DFT results

formula	space group	case	measured	theory	calculated band gap Eg [eV]
scheelite-type silver pertechnetate	I41/a, tetragonal	-	-	optB88-vdW	1.51
SnGe2SeTe2	P3m1	-	-	HSE06@PBE	0.51
LuTiSi	P4/nmm	-	-	DFT (PBE)	0.00
cubic PbTiO3	Pm-3m	started as Pmmm	-	PW91	1.70
SrPbTi2O6	I4mm	-	Pb0.5Sr0.5TiO3 (alloy): optical gap 3.55 eV (film)	HSE03	2.96
Au2SeTe2	-	2D slab, with the lattice vectors of Bi2Te2Se	-	LDA (VWN)	0.00
MgZnO2 (magnesium zinc oxide)	R3m, rhombohedral	(10-10) in-plane biaxial strain of -2.25%, no out-of-plane cell relaxation	Mg0.5Zn0.5O (alloy): band gap 4.5 eV (film, metastable solid solution)	DFT (PBEsol)	1.67
SiGe3	P-4m2	-1% biaxial strain in the (001) plane	-	DFT (PBE)	0.33